Computed values

Task: estimate the r2SCAN result for SmPd2Si2 [I4/mmm].
Answer: 5d-projected local density of states at the Fermi level per eV per samarium atom 0.58, 4d-projected local density of states at the Fermi level per eV per palladium atom 0.30 and 3p-projected local density of states at the Fermi level per eV per silicon atom 0.31

Task: estimate the r2SCAN result for hexagonal ordered SrCuAs<sub>0.5</sub>P<sub>0.5</sub> [P-6m2].
Answer: interband ε<sub>2</sub> at 3 eV 12 and interband ε<sub>2</sub> at 5 eV 5.9

Task: estimate the r2SCAN result for orthorhombic RhPd<sub>5</sub>Sn<sub>2</sub> [Pbam].
Answer: Bader partial charge averaged over Rh sites -0.32 e, Bader partial charge averaged over Pd sites -0.29 e and Bader partial charge averaged over Sn sites 0.87 e

Task: estimate the r2SCAN result for trigonal BaYAu<sub>2</sub>Ge<sub>2</sub> [P-3m1].
Answer: 5d-projected local density of states at the Fermi level per eV per barium atom 0.56, 4d-projected local density of states at the Fermi level per eV per yttrium atom 0.47, 5d-projected local density of states at the Fermi level per eV per gold atom 0.18, 4s-projected local density of states at the Fermi level per eV per germanium atom 0.016 and 4p-projected local density of states at the Fermi level per eV per germanium atom 1.00